Calculated properties

| formula | symmetry | case | theory | remark | result |
|---|---|---|---|---|---|
| La5Sn3Cl | P63/mcm | neutral N interstitial, 36-atom cell | HSE06 | doubtful: the average over energy may be far from the value at the Fermi level itself, and can even change the other way | mean density of states in a window of roughly ±0.4 eV centred on E_F 0.556 states/eV per atom |
| orthorhombic Ba4GeP | Fddd | Ga on the Ge site, 1-in-4 replacement | LDA | - | mean density of states in a window of roughly ±0.4 eV centred on E_F 0.949 states/eV per atom |
| Sc6Pd5In | C2/m | - | HSE03 | - | mean density of states in a window of roughly ±0.4 eV centred on E_F 0.552 states/eV per atom |
| Hf5Ti2C7 | P-1 | Na substituting for Hf (site 3 of 3), 1 in 10 | HSE06 | - | mean density of states in a window of roughly ±0.4 eV centred on E_F 0.222 states/eV per atom |
| CaRu2SiP | Fmm2 | - | mBEEF | - | mean density of states in a window of roughly ±0.4 eV centred on E_F 0.423 states/eV per atom |
| tetragonal CaPdRhGe2 | I-4m2 | neutral interstitial Ca, supercell size: 25 atoms | r2SCAN | - | mean density of states in a window of roughly ±0.4 eV centred on E_F 0.421 states/eV per atom |
| orthorhombic V3WO8 | Immm | - | PBEsol | - | mean density of states in a window of roughly ±0.4 eV centred on E_F 0.495 states/eV per atom; DOS spin polarization near E_F 56.98 %; highest spin moment of any atom 1.410 μ_B |
| monoclinic Al5GaP2As4 | C2 | - | r2SCAN | - | mean density of states in a window of roughly ±0.4 eV centred on E_F 0.349 states/eV per atom; shear modulus (VRH average) 42.20 GPa; isotropic Young's modulus in the Voigt–Reuss–Hill (VRH) scheme 110.0 GPa; mixing enthalpy with respect to Immm Al3PAs2 and Immm Ga3PAs2 6.499 meV atom⁻¹; Poisson's ratio (Voigt–Reuss–Hill average) 0.303; polycrystalline P-wave velocity 5.798 km s⁻¹ |
| Pt4GeSi | P4/mmm | Sn substituting for Ge, 1 in 4 | HSEsol | - | mean density of states in a window of roughly ±0.4 eV centred on E_F 0.219 states/eV per atom |
| monoclinic MgPd2Zn5 | C2/m | - | r2SCAN | doubtful | mean density of states in a window of roughly ±0.4 eV centred on E_F 0.269 states/eV per atom |
| Hf6PdSb | Pm-3 | - | LAK | - | mean density of states in a window of roughly ±0.4 eV centred on E_F 0.861 states/eV per atom |
| hexagonal thulium trihydride (TmH3) | P63/mmc | - | PBEsol+SOC | - | mean density of states in a window of roughly ±0.4 eV centred on E_F 1.337 states/eV per atom; highest spin moment of any atom 1.485 μ_B; largest magnitude of the atomic orbital moment μ_L 2.502 μ_B |
| monoclinic Ru2Co3Ni2 | Cm | neutral antisite Co on the Ni sublattice (next to 6 Co, 2 Ni and 4 Ru), supercell size: 28 atoms | HSE06 | doubtful: the cells may be in different spin or electronic states, so their differences needn't come from the stated change | mean density of states in a window of roughly ±0.4 eV centred on E_F 0.390 states/eV per atom; DOS spin polarization near E_F -23.08 %; net spin magnetisation per cell 43.19 μ_B; highest spin moment of any atom 2.239 μ_B |
| orthorhombic Ba2Au4AgZn3 | C222 | In on the Zn site (4-fold site), 1-in-9 replacement | SOGGA | - | mean density of states in a window of roughly ±0.4 eV centred on E_F 0.434 states/eV per atom |
| monoclinic Mn2PdNi3 | P2/m | - | PBEsol | doubtful: it relaxed to a cell whose proportions differ from the given one's by over 8% | mean density of states in a window of roughly ±0.4 eV centred on E_F 0.995 states/eV per atom; DOS spin polarization near E_F 30.33 %; highest spin moment of any atom 3.312 μ_B |
| rhombohedral Ti2Hf2MoC5 | R-3m | - | PBEsol | - | mean density of states in a window of roughly ±0.4 eV centred on E_F 0.249 states/eV per atom |
| monoclinic HfTiSe3Te | P21/m | In on the Ti site, 1-in-4 replacement | rVV10 | doubtful: the average over energy may be far from the value at the Fermi level itself, and can even change the other way | mean density of states in a window of roughly ±0.4 eV centred on E_F 0.304 states/eV per atom |
| Zr4AlAs | P4/mcc | - | HISS | - | mean density of states in a window of roughly ±0.4 eV centred on E_F 0.471 states/eV per atom |
| tetragonal LaPd5P | P4/mmm | - | r2SCAN+rVV10 | - | mean density of states in a window of roughly ±0.4 eV centred on E_F 0.359 states/eV per atom |
| tetragonal TiRh2Pd | P4/mmm | neutral antisite Ti on the Pd sublattice, supercell size: 32 atoms | rev-vdW-DF2 | - | mean density of states in a window of roughly ±0.4 eV centred on E_F 0.797 states/eV per atom |
| cubic ZrCu4Al | F-43m | Si on the Al site, 1-in-4 replacement | r2SCAN+SOC | - | mean density of states in a window of roughly ±0.4 eV centred on E_F 0.571 states/eV per atom |
| orthorhombic Pt5Zn2Al | Pbam | Au on the Pt site (next to 1 Al, 7 Pt and 4 Zn), 1-in-20 replacement | rev-vdW-DF2 | - | mean density of states in a window of roughly ±0.4 eV centred on E_F 0.347 states/eV per atom |
| tetragonal Nb3In | P4/mmm | Hg on the In site, 1-in-8 replacement | PBEsol | - | mean density of states in a window of roughly ±0.4 eV centred on E_F 0.659 states/eV per atom |
| rhombohedral Zr2ZnGa3 | R-3m | Y on the Zr site, 1-in-8 replacement | r2SCAN | - | mean density of states in a window of roughly ±0.4 eV centred on E_F 0.446 states/eV per atom |
| Pd6InSb | P-6m2 | - | MS1 | - | mean density of states in a window of roughly ±0.4 eV centred on E_F 0.452 states/eV per atom |
| trigonal Pt4SSe7 | P3m1 | - | HSE06+D3(BJ) | doubtful: it relaxed to a cell whose proportions differ from the given one's by over 8% | mean density of states in a window of roughly ±0.4 eV centred on E_F 0.153 states/eV per atom |
| tetragonal Rh3Ni3Cu2Al8 | P4/mmm | neutral antisite Ni on the Cu sublattice, supercell size: 32 atoms | HSE06 | - | mean density of states in a window of roughly ±0.4 eV centred on E_F 0.288 states/eV per atom |
| orthorhombic Ti12SnPb3 | Imm2 | - | r2SCAN+rVV10 | - | mean density of states in a window of roughly ±0.4 eV centred on E_F 1.079 states/eV per atom; mixing enthalpy with respect to Cmcm Ti3Sn and Cmcm Ti3Pb 0.264 meV atom⁻¹ |
| rhombohedral CrGa4 | R-3m | Co on the Cr site, 1-in-5 replacement | r2SCAN | - | mean density of states in a window of roughly ±0.4 eV centred on E_F 0.279 states/eV per atom |
| BaAuZnIn | R3m | Ge substituting for In, 1 in 8 | r2SCAN | - | mean density of states in a window of roughly ±0.4 eV centred on E_F 0.600 states/eV per atom |
| monoclinic Sr2IrNiGa4 | Pm | - | v2-sregTM | - | mean density of states in a window of roughly ±0.4 eV centred on E_F 0.489 states/eV per atom |
| tetragonal Ti3RuCu2 | P4/mmm | neutral Ti monovacancy (next to 4 Cu and 4 Ru), supercell size: 24 atoms | r2SCAN+D3(BJ) | - | mean density of states in a window of roughly ±0.4 eV centred on E_F 0.750 states/eV per atom; DOS spin polarization near E_F 7.08 %; highest spin moment of any atom 1.031 μ_B |